First-principles data

Q: What does r2SCAN give for the GaInBa (0 1 0) surface (C2/m) (terminated by GaInBa over GaInBa)?
A: The outer atoms move out from slab middle (Ba) is 0.18 Å, the outer atoms move out from slab middle (In) is -0.03 Å and the outer atoms move out from slab middle (Ga) is -0.09 Å.

Task: estimate the HSE06 result for interstitial Li in NaCl-type barium selenide.
Answer: transition level above valence band (+1/0) 2.77 eV and transition level below conduction band (+1/0) 0.04 eV

Task: estimate the r2SCAN result for the SnCuBi2S5 (1 0 0) surface (Cmc21) (terminated by SnCuBi2S5 over SnCuBi2S5).
Answer: work function 4.88 eV

Q: What does r2SCAN give for the Zn2SiO5 (1 0 0) surface (Imm2) (terminated by 2 Zn over 2 O)?
A: The surface energy is 1.00 J/m².

Q: What does r2SCAN give for the Mn5Si3-type Zr5Si3 (10-10) surface (P63/mcm) (terminated by Zr over Zr and Si)?
A: The work function is 3.49 eV.

Q: What does r2SCAN+rVV10 give for AuAsTe4 (C2/m)?
A: The nearest neighbours (Au–Te) is 2.82 Å and the nearest neighbours (As–Te) is 2.89 Å.

Task: estimate the r2SCAN+rVV10 with HSE06 band edges result for a F substitutional on Te in Mg3Te2Se (Cc) (4a (0.39, 0.08, 0.14)).
Answer: zero phonon line (hole capture at charge 0) 2.39 eV, relaxation energy (hole capture at charge 0) 1.13 eV, mean phonon energy (hole capture at charge 0) 22 meV, lower bound on the Huang Rhys factor (hole capture at charge 0) 52.5, classical barrier to nonradiative capture (hole capture at charge 0) 0.35 eV and emission peak if radiative (hole capture at charge 0) 1.25 eV

Q: What does r2SCAN give for a neutral Ti vacancy defect in W3Ti (Fm-3m) (Ti-rich limit)?
A: The defect formation energy is 3.76 eV.

Task: estimate the HSE06 result for the (110) surface of GeS2 (I-42d) (ending in half a plane of Ge over S, from the bulk band edges).
Answer: ionization potential 7.10 eV

Q: What does r2SCAN give for a neutral Hf vacancy defect in Co2HfSi2 (I4/mmm) (Hf-rich limit)?
A: The defect formation energy is 3.98 eV.

Q: What does r2SCAN give for Ru2CuBa3O9 (P21/m)?
A: The calculated band gap is 1.00 eV.

Q: What does r2SCAN give for the V2MgAg2BaO8 (0001) surface (P-3) (terminated by half a layer of Ba over O, from the bulk band edges)?
A: The ionization potential is 5.18 eV.

Task: estimate the r2SCAN+rVV10 result for NiSr (R-3m).
Answer: net moment 0.00 μB per atom

Task: estimate the HSE06 result for the calcium peroxide (1 1 0) surface (C2/c) (terminated by CaO over 2 O, from the bulk band edges).
Answer: electron affinity 0.00 eV

Q: What does r2SCAN+rVV10 give for PaH2Cl2 (R-3m)?
A: The magnetisation is 0.14 T and the spin polarisation at Fermi level is 100 %.

Task: estimate the r2SCAN result for the AlPt2Ti2Sb (1 0 1) surface (I-42d) (terminated by half a layer of Pt over TiSb).
Answer: mean surface energy 1.85 J/m² and mean tensile surface stress averaged over directions 2.0 N/m